H-saturated Si(001)-(2×1) surface, reaction GeH3SiH3(g) + H* → SiH3* + GeH4(g) (exchange with a surface group; the two bonds swap partners) at a surface Ge atom next to Ge, calculated in a cell of 2.36 square nanometers by r2SCAN+rVV10 -> TS bond length of the new Si-Ge bond 2.85 Å, TS bond length of the new Ge-H bond 1.96 Å, saddle-point distance R(Si···Ge) of the bond broken in the reaction 2.78 Å, saddle-point distance R(Ge···H) of the bond broken in the reaction 2.08 Å, lower limit of the transition-state imaginary vibrational frequency 1022 cm-1